Simulation summary

GGA-PBEsol predicts that NiCo3B2 (space group Fmm2) has a cell volume per atom of 8 Å³ per atom.
PET-OMAD-S (machine-learned potential) predicts that Ga3AlPN2As (space group Pm, monoclinic) has a cell volume per atom of 16 Å³ per atom.
r²SCAN gives Hf2ZnC (space group P6_3/mmc, hexagonal) a cell volume per atom of 16 Å³ per atom.
SevenNet-0 (machine-learned potential) predicts that MoIr2Co (space group I4/mmm, tetragonal) has a cell volume per atom of 14 Å³ per atom.